Calculated properties

| formula | space group | case | method | remark | result |
|---|---|---|---|---|---|
| Ta4AlGa | I422 | - | PET-MAD-S 1.6 (machine-learned potential) | - | bulk modulus 169 GPa |
| rhombohedral lithium calcium antimonide (Li₄CaSb₂) | R3̄m | - | PBEsol | - | bulk modulus 34 GPa |
| tetragonal Pt₂FePd₅ intermetallic | I4/mmm | - | PET-OMat-S (machine-learned potential) | - | formation energy -0.08 eV per atom |
| hexagonal SiSn | P6̄m2 | (0001)-plane biaxial strain: +2% | LDA | - | computed band gap 0.00 eV |
| orthorhombic strontium oxide (SrO₃) | Aea2 | - | TASK | - | hole mass (harmonic mean over directions) 2.198 m_e |
| FeIn | P6/mmm | - | HISS | - | volume 19.6 Å³ per atom |
| Sn2Ge4SiC | Fmm2 | +1.6% uniaxial strain along [001] | r²SCAN | - | density of states within about 0.2 eV of the Fermi level 0.032 states/eV per atom; energy relative to the unstrained cell 1.787 meV/atom; uniaxial stress, positive in tension 1.653 GPa |
| orthorhombic silver thallium telluride (AgTlTe) | Pnma | (001)-plane biaxial strain: +1.6% | HSE06 | - | computed smallest direct gap 1.208 eV; energy relative to the unstrained cell 1.500 meV/atom; mean in-plane stress, positive in tension 0.509 GPa |
| tetragonal zinc hafnium nitride (ZnHfN₂) | I4₁/amd | - | DD-r2SCANH | - | computed smallest direct gap 2.924 eV |
| hexagonal strontium gold antimonide (SrAuSb) | P6̄m2 | - | r²SCAN | - | density 7.847 g/cm³; mean distance to the nearest neighbour 2.975 Å; lattice constant a 4.673 Å; lattice constant c 4.547 Å; mean distance from the Sb site to its 3 nearest neighbours 2.698 Å |
| tetragonal sodium lithium tantalum sulfide (Na₂LiTaS₄) | P4̄2m | - | r²SCAN | doubtful | hole mass (harmonic mean over directions) 3.577 m_e |
| tetragonal Mg₃Sc₄Ti intermetallic | P4/mmm | - | PET-OMat-S (machine-learned potential) | - | shear modulus (Hill average) 26.68 GPa; Young's modulus (Hill average) 67.91 GPa; elastic constant C11 91.64 GPa; elastic constant C12 14.45 GPa; elastic constant C13 42.79 GPa; elastic constant C33 64.44 GPa |
| cubic ScNbCo₄ intermetallic | F4̄3m | (110)-plane biaxial strain: +1% | HSE06 | without LO-TO splitting | highest zone-center phonon frequency 342 cm⁻¹ |
| Zr2N2Se | P-3m1 | - | PBEsol | without LO-TO splitting | highest zone-center phonon frequency 573 cm⁻¹ |
| tetragonal cesium rubidium thallium chloride (Cs₂RbTlCl₄) | I4/mmm | +2% uniaxial deformation along [001] | PBEsol | - | energy relative to the unstrained cell 1.341 meV/atom; uniaxial stress, positive in tension 0.609 GPa |
| orthorhombic Sc₂Se₂S | Immm | - | mBEEF | - | volume 23.9 Å³ per atom |